Calculations on a neutral vacancy on the Br sublattice (V_Br) in Rb4PbBr6 (space group #167) (supercell of 44 atoms) with hybrid DFT (HSE06) yield a calculated largest eigenvalue gap in the neighborhood of the Fermi level of 2.475 eV, a calculated gap between the highest occupied and lowest unoccupied levels of 1.589 eV, a net spin magnetic moment per cell of 1 μ_B and a max. atomic spin moment m_s of 0.293 μ_B. With DFT-PBEsol, we obtain for WV2O6 (space group #136) a magnetization M of 0.39 μB/atom. With WC, we obtain for alpha-GeTe (space group R3m) a calculated largest eigenvalue gap in the neighborhood of the Fermi level of 0.501 eV and a calculated gap between the highest occupied and lowest unoccupied levels of 0.501 eV. In experiments on it, the optical gap is 0.8 eV (crystalline, approximate absorption edge, probably Burstein-shifted above the true gap). With SOGGA, we obtain for Cd3SeTe2 (space group #9) (remark: doubtful: it includes the strain energy of another functional's geometry) an E_form of -0.38 eV per atom. Calculations on a neutral vacancy on the Pd sublattice (V_Pd) (site 2 of 5) in MgZr3Pd12 (space group #123) (32-atom supercell, referenced to the pure elements) with r²SCAN+SOC (remark: doubtful: it includes the strain energy of another functional's geometry) yield an energy of formation of 2.25 eV. Calculations on In5AlAs6 (space group R3) with DFT (r2SCAN) yield a lattice parameter a of 7.370 Å and a cell length c of 20.99 Å. With MS-B86bl, we obtain for the (110) surface of TiWB2 (space group #38) (5.5 Å thick layer) (remark: doubtful: it includes the strain energy of another functional's geometry) a γ_surf of 3.32 J/m2. Calculations on Au substituting for Nb (site 2 of 2) in monoclinic NbTe2 (space group C2/m) (1 in 9) with DFT-PBEsol yield a DOS within ~0.4 eV of E_F of 0.469 states/eV per atom.